HgCd2S3 [Cmc21], (010)-oriented surface, top layer HgCd2S3, then HgCd2S3, from the bulk band edges | HSE06 | ionisation energy: 6.52 eV
copper(II) metavanadate (CuV2O6) [P-1], (011)-oriented surface, top layer O, then V, from the bulk band edges | HSE06 | ionisation energy: 9.73 eV
LaScF6 [Fm-3m], (110) surface, ending in 2 F over LaScF2, from the bulk band edges | r2SCAN | ionisation energy: 11.16 eV
Mg14CdZnO16 [Pmmm], (010)-oriented surface, top layer Mg4O4, then Mg3ZnO4, from the bulk band edges | r2SCAN | ionisation energy: 3.97 eV
Pd(SeO3)2 [P21/c], (011) surface, ending in O over Se and O, from the bulk band edges | HSE06 | ionisation energy: 9.85 eV
potassium lithium yttrium fluoride (KLiYF5) [P21/c], (010)-oriented surface, top layer F, then Li, from the bulk band edges | r2SCAN | ionisation energy: 8.78 eV
magnesium ferrite (MgFe2O4) [Cmcm], (130)-oriented surface, top layer O, then Mg, from the bulk band edges | r2SCAN+U | ionisation energy: 5.38 eV
Y2Cu(SO4)2(TeO3)2 [P-1], (011) surface, ending in half a plane of O over half a plane of S2O2, O, half a plane of O and Y, from the bulk band edges | HSE06 | ionisation energy: 10.20 eV